Formula	System	Functional	Remark	ΔE$_B$(O 1s, initial state) with respect to the pristine-film O average [eV]	Initial-state contribution to the O 1s binding energy shift, referenced to the same atom with no defect present [eV]
amorphous InGaZnO4	O atom (bonded to 2 In and 1 Ga; 3.03 Å from the defect) at interstitial H (charge -1; as H on metal; nearest metals In at 1.7 Å, Ga at 2.4 Å, In at 2.6 Å, In at 3.1 Å and In at 3.2 Å)	DFT-r2SCAN	not checked against measurements; a learned potential made the glass; usually not the lowest form at this charge; without the cell's charged background, about 0.2 eV higher per unit of positive charge; with the core hole its sign may differ	-0.21	-0.08